Calculated properties

According to r2SCAN, monoclinic CuMgAs2O7 (P2_1/c) has a highest phonon frequency of 974 cm-1, a highest longitudinal phonon frequency at gamma of 974 cm-1, a mean phonon frequency of 405 cm-1, a Debye temperature of the mean phonon frequency of 777 K, a widest phonon gap of 208 cm-1 and a zero point energy of 75.3 meV/atom.

According to r²SCAN+rVV10, monoclinic Ga2AlAsTe3 (Cm) (absolute temperature 600 K) has a lattice thermal conductivity within one 100 nm grain (a) of 1.5 W/(m K), a lattice thermal conductivity within one 100 nm grain (b) of 3.1 W/(m K) and a lattice thermal conductivity within one 100 nm grain (c) of 1.5 W/(m K).